crystal  space group  system  theory  result
SnGeSi2O8  Cmm2  +2.4% uniaxial strain along [100]  MACE-MPA-0+D3(BJ) (machine-learned potential)  strain energy per atom 7.032 meV per atom; longitudinal stress in uniaxial tension (+) or compression (−) 9.778 GPa
InNbO4  Cmmm  +2.4% biaxial strain in the (010) plane  PBE  strain energy per atom 22.59 meV per atom; ⟨σ_∥⟩ (tension positive) 11.01 GPa
HfZrO4  Pmmn  +1% uniaxial strain along [100], other dimensions held  LDA  strain energy per atom 1.175 meV per atom; longitudinal stress in uniaxial tension (+) or compression (−) 4.035 GPa
LaNi3  R-3m  +1% biaxial strain in the (0001) plane, other dimensions held  PBEsol  strain energy per atom 2.631 meV per atom; ⟨σ_∥⟩ (tension positive) 2.937 GPa
rock-salt CeSb  -  +2% biaxial strain in the (001) plane, other dimensions held  SevenNet-0 (machine-learned potential)  strain energy per atom 11.70 meV per atom; ⟨σ_∥⟩ (tension positive) 2.708 GPa
V3GeSe8  -  2D sheet, +2.4% biaxial strain in its plane  PET-OMat-S (machine-learned potential)  strain energy per atom 8.378 meV per atom; avg. in-plane σ_2D (tension > 0) 1.536 N/m
10H-ZnS  P63mc  +1.2% uniaxial strain along [0001]  SevenNet-0 (machine-learned potential)  strain energy per atom 0.948 meV per atom; longitudinal stress in uniaxial tension (+) or compression (−) 1.254 GPa
ThNi2Ge2  I4/mmm  +1.5% biaxial strain in the (001) plane  SevenNet-l3i5 (machine-learned potential)  strain energy per atom 3.727 meV per atom; ⟨σ_∥⟩ (tension positive) 2.340 GPa
w-BN  -  +1.5% biaxial strain in the (0001) plane, other dimensions held  PET-OMAD-S (machine-learned potential)  strain energy per atom 8.267 meV per atom; ⟨σ_∥⟩ (tension positive) 14.48 GPa
HfZr2Nb2N5  R3m  -0.8% biaxial strain in the (0001) plane  MACE-MPA-0 (machine-learned potential)  strain energy per atom 1.646 meV per atom; ⟨σ_∥⟩ (tension positive) -2.829 GPa
Hg4Zn4S3Te5  P3m1  +3.6% uniaxial strain along [1-100], other dimensions held  PET-MAD-S 1.6+D3(BJ) (machine-learned potential)  strain energy per atom 7.179 meV per atom; longitudinal stress in uniaxial tension (+) or compression (−) 2.153 GPa
TiZrS4  P3m1  +1.5% uniaxial strain along [11-20]  LDA  strain energy per atom 1.922 meV per atom; longitudinal stress in uniaxial tension (+) or compression (−) 2.115 GPa